First-principles data

Au4BiPd4(110) (I4/mmm) (film thickness 12.3 Å) was studied in r²SCAN, where its electron work function equals 5.05 eV.

AgAu3Zn8Zr4 (Imm2) was studied in SG4 (remark: doubtful: it includes the strain energy of another functional's geometry), where its ΔH_mix relative to ZrAuZn2 (Cmcm) and ZrAgZn2 (Cmcm) equals 1.046 meV/atom.

Within r²SCAN, C3CaMg (Pmn2_1) (remark: doubtful: the cell and its end members may not have kept one structure) is found to have a ΔH_mix relative to Mg2C3 (Pnnm) and Ca2C3 (Pnnm) of 27 meV/atom.

Within r²SCAN+D3(BJ), the F_O defect (site 2 of 2) in HgNaO4P (Cmcm) (1 of 16 replaced) is found to have a substitution energy E_sub of 0.21 eV.